Task: estimate the HSE06 on r2SCAN geometries result for an H atom (of a hydroxyl; nearest O at 0.973 and 2.02 Å; its O has In at 2.10 Å (which has 6 O), In at 2.27 Å (6 O), In at 2.48 Å (7 O)) at interstitial H (charge +1; as a hydroxyl; nearest metals In at 2.4 Å, In at 2.4 Å, In at 2.5 Å, In at 2.7 Å and In at 3.5 Å) in In₂O₃ with an amorphous structure (remark: such values missed their lab check, which had only other elements; a learned potential made the glass; the structure isn't a minimum in HSE06).
Answer: ²H quadrupolar coupling constant (C_Q) 0.274 MHz and EFG tensor asymmetry 0.04